First-principles data

Q: What does PET-OMat-S (machine-learned potential) give for tetragonal Ba2CsP2Rb in P-4m2?
A: The formation energy is -0.6 eV per atom.

Task: estimate the SevenNet-0 (machine-learned potential) result for tetragonal Fe3MnTe4 in P-42m.
Answer: formation energy 0.1 eV per atom

Q: What does WC give for K3AsP2 in C2/c (remark: doubtful: it includes the strain energy of another functional's geometry)?
A: The formation energy is -0.3 eV per atom.

Q: What does r²SCAN+rVV10 give for trigonal Se5Sn2TeTi in P3m1?
A: The formation energy is -0.6 eV per atom.

Task: estimate the LAK result for tetragonal Ba2CoCuN in P4/mmm (remark: doubtful: it includes the strain energy of another functional's geometry).
Answer: formation energy -0.1 eV per atom

Q: What does PBEsol+D3 give for rhombohedral Li3Na2P2Rb in R-3m?
A: The formation energy is -0.5 eV per atom.

Task: estimate the rev-vdW-DF2 result for hexagonal Se6TaTe2W3 in P-6m2.
Answer: formation energy -0.4 eV per atom

Q: What does vdW-DF-cx give for rhombohedral BaO8Se2Tl2 in R-3m (remark: doubtful: it includes the strain energy of another functional's geometry)?
A: The formation energy is -1.1 eV per atom.